Computed values

[optB88-vdW on rev-vdW-DF2 geometries] bare Au(111) substrate, ordered monolayer of the phosphonic acid C6H2F5O3P (R-PO(OH)2 → RPO3H* + ½ H2, R = pentafluorophenyl), 3.92 × 10¹⁴ molecules/cm², 2 per cell (remark: this kind of calculation missed its lab check; such changes were mostly too negative; noisy by about 0.05 eV; without the herringbone reconstruction): change in work function on coating = 0.63 eV
[r2SCAN-D4//ωB97X-D3(BJ)] gas-phase dissociative electron attachment e⁻ + VO(OEt)3 → VO(OEt)2⁻ + OEt (remark: not checked against measurements; a structure keeps a stray imaginary mode): thermochemical threshold energy at 0 K = 2.85 eV